DD-RSH-CAM predicts that Zn substituting for Al (ZnAl) in ordered Ga$_{0.75}$Al$_{0.25}$P (P-43m, no. 215) (chemically ordered alloy) has a shortest Zn–P bond length, q = -1 of 2.37 Å and a Zn displacement from the ideal lattice site, charge state -1 of 0.00 Å.